| compound | symmetry | system | functional | remark | result |
|---|---|---|---|---|---|
| gas-phase dissociative ionization e⁻ + CoCp(C2H4) → CoCp + C2H4⁺ + 2 e⁻ | - | - | PBE0-D3(BJ)//ωB97X-D3(BJ) | not checked against measurements | 0 K thermochemical threshold energy 12.10 eV |
| α-cristobalite SiO2(101) with 4.9 Q³ silanols per nm² | - | ordered monolayer of the silanetriol C2H8O3Si (O-H* + R-Si(OH)3 → O-Si(OH)2R* + H2O, R = ethyl), coverage 2.45 molecules nm⁻², 1 per surface cell | rev-vdW-DF2 | the silanes aren't cross-linked | average number of bonds to the surface 1 per molecule; adsorbate–surface Si–O bond length 1.65 Å |
| ScSi | Cmcm | (131) surface, outer planes as cut: Sc/Sc/Si2/Sc at depths of 0.0/1.4/1.7/2.1 Å, axes: 4.0 × 9.9 × 3.7 Å | optB88-vdW//rev-vdW-DF2 | not checked against measurements | WF 3.13 eV |
| rock-salt Al0.67Sc0.33N doped with 4.17 at.% Y (cation basis) | - | stress-free, Al30Sc16Y2N48 SQS supercell, one configuration | DFT (LDA) | not checked against measurements | lattice parameter a 4.219 Å |
| P-doped silica glass (PSG, atomic P/Si = 1/8, Si32P4O74 supercell) | - | reaction P-O + NH3 → P-NH2 + H-O of one molecule with one P-O bond, single representative site, bond length 1.56 Å, bond angle 143° at the leaving O, nearest neighbors 4 O for the attacked P and 1 P and 1 Si for the leaving O | r2SCAN+rVV10 | the glass is a bond-switching model; the highest of 2 saddles; the H passes by way of another atom; a higher saddle may lie on the way | zero-point vibrational energy (ZPVE) correction to the saddle-point energy relative to the free molecule and the gas-free glass 0.00 eV |
| Cu | #225 | pair of substitutional magnesium (replacing copper) and interstitial carbon atoms, separated by 3.03 Å, 3 host atoms adjacent to both, 6 Cu around C, 108-site supercell | DFT-r2SCAN | - | change in relaxation volume upon pair formation 0.3 Å³; max. displacement of a matrix atom 0.17 Å; Mg Bader charge 1.54 e; shortest magnesium-copper distance 2.58 Å; displacement of Mg from the ideal lattice site 0.01 Å; C Bader charge -0.96 e |
| adsorbate-free W(100) | - | one impact of a neutral 25 eV He atom, normal incidence, impact parameters 0.77 Å to top-layer W and 1.23 Å to W at depth 1.5 Å, slab at 0 K, depth measured from the topmost host atom, positive inward | r2SCAN molecular dynamics | one trajectory, not a mean | instantaneous penetration depth of the projectile at 0.4 fs -3.42 Å; instantaneous penetration depth of the projectile at 2.2 fs -2.77 Å; instantaneous penetration depth of the projectile at 4.1 fs -2.12 Å; instantaneous penetration depth of the projectile at 6 fs -1.47 Å; instantaneous penetration depth of the projectile at 8.1 fs -0.84 Å; instantaneous penetration depth of the projectile at 10.4 fs -0.47 Å |
| reaction CdF2(g) + e⁻ → CdF⁺(g) + F⁻(g) + e⁻ | - | - | r2SCAN-D4//ωB97X-D3(BJ) | not checked against measurements | 0 K thermochemical threshold energy 10.28 eV |
| gaseous Mo(CO)2(N2) | - | name: dicarbonyl(dinitrogen)molybdenum | ωB97M-V//ωB97X-D3(BJ) | - | molybdenum 4d content of the orbital vacated by vertical electron removal 75 %; nitrogen 2p content of the orbital vacated by vertical electron removal 10 %; oxygen 2p content of the orbital vacated by vertical electron removal 9 %; carbon 2p content of the orbital vacated by vertical electron removal 5 %; √⟨r²⟩ of the orbital emptied upon vertical ionization 1.7 Å |
| ordinary Si–Si bond in the vicinity of the Si(001)/Si4O5N2 interface | - | 1.0 Å into the Si from interface 1, total charge 0, reaction: among the atoms of Si-Si + HCl, a step that breaks Si-Si and Cl-H and forms Si-H, Si-Cl and Si-H | DFT-r2SCAN | one path at one site in one model; a more direct path may be much lower; not checked against measurements | transition-state energy relative to the isolated neutral site and gas-phase HCl 0.86 eV |
| reaction Mo((CH3)3CN)2N* → Mo((CH3)3CN)2* + N* on Mo/N-terminated β-Mo2N(001) | - | - | optB88-vdW//rev-vdW-DF2 | this method puts whole depositions too far uphill; the program warned about an electronic state | reaction energy relative to isolated adsorbed species, without coadsorbate interactions -0.64 eV |
| OH + H⁺ + 2e⁻ channel in the electron ionization of gas-phase H2O | - | - | ωB97M-V//ωB97X-D3(BJ) | not checked against measurements | 0 K thermochemical threshold energy 18.44 eV |
| wurtzite GaN with La on 8.33% of the cation sites | - | stress-free, one quasi-random Ga44La4N48 cell | r2SCAN+rVV10 | this method missed its lab check | ε_∞,⊥ 5.82; high-frequency dielectric constant parallel to the c axis 5.95 |
| a-InGaZnO4 obtained at a quenching rate of 270 K ps⁻¹ | - | O atom (bonded to 2 In and 1 Ga; 1.85 Å from the defect) at an O vacancy holding two H (charge +2; as one H on metal and a hydroxyl; the missing O was bonded to 2 Ga and 1 Zn; nearest metals Ga at 1.8 Å, Zn at 1.9 Å, Ga at 2.4 Å, In at 2.8 Å and Zn at 3.6 Å) | DFT-r2SCAN | such values missed their lab check; a learned potential made the glass; includes a lasting rearrangement of the glass; the sign means little, as η is near 1 | nuclear quadrupole coupling constant C_Q of ¹⁷O 2.45 MHz; quadrupolar asymmetry parameter η_Q 0.98 |
| a-In-Zn-O (cation ratio In:Zn = 1:2) | - | Zn atom (neighbours O at 1.97, 1.98, 2.03 and 2.11 Å; nearest metal Zn at 2.90 Å; 3.22 Å from the defect) at interstitial H (charge 0; as H on metal; nearest metals Zn at 1.8 Å, Zn at 1.8 Å, In at 3.0 Å, In at 3.1 Å and Zn at 3.2 Å) | LAK on r2SCAN geometries | a learned potential made the glass; the structure isn't a minimum in HSE06; this form is never the stable one in HSE06 | s-like net spin within the atom's PAW radius -0.002 electrons; p-orbital spin population in the atom's PAW sphere -0.002 electrons; d contribution to the atomic spin moment inside the PAW sphere 0.004 electrons |
| short-circuited ZrN(111)/Al0.67Sc0.33N(0001)/ZrN(111) capacitor with a wurtzite film and N-terminated electrodes | - | idealized single-domain stack with sharp interfaces, film of 8 cation planes with minority cations ordered in zigzag chains, its in-plane lattice imposed on ZrN (NaCl prototype) | PBEsol on r2SCAN+rVV10 geometries | the same calculation in HSE06 missed its lab check; an electrode reconstructed | electron Schottky barrier height with polarization pointing away from the interface 1.76 eV; electron Schottky barrier height with polarization pointing toward the interface 1.07 eV; hole Schottky barrier height with polarization pointing away from the interface 0.88 eV; p-type SBH (polarization into the interface) 1.57 eV |
| H at an interstitial site in the Σ3(111)[1-10] symmetric tilt grain boundary of bcc Mo | - | 0 K tensile test normal to the grain boundary with no lateral cell relaxation, one H atom for every 0.17 nm² of boundary, 30-site bicrystal model measuring 4.5 Å in its narrowest direction with a boundary every 14 Å | DFT-PBEsol | not checked against measurements | theoretical tensile strength change compared with the solute-free boundary -13.4 % |
| added Sb atom in a-Si2N2O | - | defect charge +3, E_F at mid-gap, mean over cells (lowest-energy site in each) | r2SCAN+rVV10 on r2SCAN geometries | not checked against measurements; a learned potential made the glass; the guest binds to a flaw of the glass in some cells | E_sol (ref. bulk Sb) 5.75 eV; dissolution energy with respect to a free Sb atom 2.96 eV |
| one Ta atom on free-standing monolayer 1T-PtS2 with one S vacancy in the upper face | - | where it lands from above, in a periodic sheet of 47 atoms | HSE06+rVV10 on r2SCAN+rVV10 geometries | - | highest occupied eigenvalue aligned to the electrostatic vacuum potential on the atom's side -6.13 eV; lowest unoccupied level relative to vacuum on the atom side -5.13 eV |
| hexafluoroacetylacetone (enol) adsorbed on bare Ni(111) | - | intact molecule, surface coverage 1.20 nm^-2 | r2SCAN+rVV10 | - | shortest bond length between an O atom of the adsorbate and an Ni atom of the surface 2.01 Å; shortest bond length between an C atom of the adsorbate and an Ni atom of the surface 1.93 Å; largest adsorption-induced change in C-O bond length 0.133 Å; maximum change in C–C bond length upon adsorption 0.083 Å; largest adsorption-induced change in O-H bond length -0.035 Å |
| H in place of one Al atom 4.9 Å below the Al/Sc-terminated Al3Sc(111) surface | - | H sits at the side of the vacancy, whose formation is included | r2SCAN+rVV10 on rescaled rev-vdW-DF2 geometries | the same calculation in rev-vdW-DF2 missed its lab check on pure metals | substitution energy (H taken from gaseous ½ H2, Al returned to solid Al) 1.68 eV |
| AlCl3 adsorbed on the Al/Co termination of CoAl(110) | - | - | optB88-vdW//rev-vdW-DF2 | the same calculation in rev-vdW-DF2 missed its lab check on binding energies; some starts fell apart, so it may be short-lived | adsorption free energy in the harmonic approximation at 200 °C and 10 Pa -0.73 eV; adsorption free energy in the harmonic approximation at 300 °C and 10 Pa -0.49 eV; adsorption free energy in the harmonic approximation at 400 °C and 10 Pa -0.25 eV |
| monoclinic HfO2 | P21/c | Au on Hf's site, net spin 1 μB at charge -2 and 0 μB at charge -3 | HISS + one-dimensional multiphonon theory with HSE06 coupling | it has rearranged away from the named sites; the carrier changes its orbital on the way; one vibration describes it poorly; the host also self-traps holes; from an extrapolated curve; near or past the s-wave limit, so it only shows fast capture; depends on where the coupling is taken; such values missed their lab check badly, and real capture can be far faster | direct MPE hole capture cross section at 300 K (initial charge -3) 3.5e-16 cm² |
| a-In-Ga-O (cation ratio In:Ga = 1:1) | - | O atom (bonded to 3 In and 1 Ga; 3.51 Å from the defect) at an O vacancy holding one H (charge -1; as H on metal; the missing O was bonded to 3 In and 1 Ga; nearest metals Ga at 1.7 Å, In at 1.8 Å, In at 2.5 Å, Ga at 3.6 Å and Ga at 3.7 Å) | HSE06 on r2SCAN geometries | such values missed their lab check; a learned potential made the glass; metals trap two of the electrons, and in HSE06 such forms are almost never as stable as charge +1; the sign means little, as η is near 1 | nuclear quadrupole coupling constant C_Q of ¹⁷O 1.70 MHz |